[GGA-PBEsol] LiCa3MgB3N6 in R-3m, (0001) in-plane biaxial strain of +3.6%: volume = 12.4 Å³/atom